[HSE06] Nb3TiC2N2 (R3m): DOS within ~0.4 eV of EF = 0.250 states/eV per atom
[r²SCAN] Ga2Fe6N (P4/mmm), oxygen dopant on a nitrogen site (O_N), substitution level 1/4: DOS within ~0.4 eV of EF = 0.557 states/eV per atom, spin polarization around the Fermi energy = -50.57 %, net μ_spin per cell = 60.4 μ_B, max. atomic spin moment ms = 2.820 μ_B
[HISS] ordered Si3.5Ge1.5C2 (P1): DOS within ~0.4 eV of EF = 0.051 states/eV per atom
[LDA] Sc6YSe7S (P-4m2), intermediate pair configuration: DOS within ~0.4 eV of EF = 0.511 states/eV per atom
[GGA-PBEsol] Ni12Y2P7 (P-6), chlorine dopant on a phosphorus site (Cl_P) (3-fold site), substitution level 1/14: DOS within ~0.4 eV of EF = 0.577 states/eV per atom
[GGA-PBEsol] Al2CoFe4 (R-3m): DOS within ~0.4 eV of EF = 0.957 states/eV per atom, spin polarization around the Fermi energy = 16.67 %, max. atomic spin moment ms = 2.086 μ_B
[LDA] Co2AlGe (P4/mmm), neutral Al-on-Co antisite, 32-atom cell: DOS within ~0.4 eV of EF = 0.580 states/eV per atom
[HSE12] Co2ZrHf2Si3 (Cmcm), neutral missing silicon atom (v_Si) (next to 2 Co, 4 Hf and 3 Zr), 48-atom supercell: DOS within ~0.4 eV of EF = 0.398 states/eV per atom